Calculated properties

| formula | space group | case | theory | remark | result |
|---|---|---|---|---|---|
| NTi | Fm-3m | decohesion at a (100) layer of boron atoms substituting for nitrogen, 2.79 B/nm² (1 per 4 in-plane primitive cells), charge-neutral cell, cleaved between planes 2.12 Å apart, Ti and N in the outermost layer of both faces | r2SCAN meta-GGA | - | rigid separation energy (at a rigid opening of 2.2 Å) 3.422 J/m²; rigid separation energy (rigidly separated, far apart) 3.705 J/m² |
| amorphous In-Ga-Zn oxide (In:Ga:Zn = 2:3:1) | - | O atom (neighbours Ga at 1.85 Å (which has 4 O), Zn at 2.02 Å (4 O), Ga at 2.15 Å (6 O), In at 2.17 Å (5 O); 3.77 Å from the defect) at an O vacancy (charge +2; the missing O was bonded to 1 In, 2 Ga and 1 Zn; nearest metals In at 2.0 Å, Ga at 2.0 Å, Zn at 2.2 Å, Ga at 2.4 Å and Ga at 3.4 Å) | LAK ΔSCF on r2SCAN geometries | not checked against measurements; a learned potential made the glass; includes a lasting rearrangement of the glass; without the cell's charged background, about 0.2 eV higher per unit of positive charge | core-level O 1s binding-energy shift (relative to its element's mean in the defect-free film) 0.25 eV |